Calculated properties

When the initial uptake of bis(cyclopentadienyl)dimethylhafnium after the inhibitor 3-hexyne (100 Pa; a layer with a one-molecule gap in each cell wherever it stays) on bare W(110) versus amorphous SiO2 with 4.1 OH per nm² (precursor at 10 Pa) is calculated with transition-state theory on optB88-vdW//r2SCAN+rVV10 (no better than guessing on published processes) (remark: r2SCAN+rVV10 missed its lab check on sticking probabilities; first steps on ideal surfaces, not a film's selectivity; one patch of a glass that a learned potential made; the limits are for a further step that takes 1 s or no time; the slab has a lower form; this approach missed its lab check on selectivity; uptake on W(110) is rough), the lower limit of log10 of the uptake-rate ratio W(110)/SiO2 at 350 °C is -26.4 and the upper limit of the log10 uptake-rate ratio W(110)/SiO2 at 350 °C is -25.2.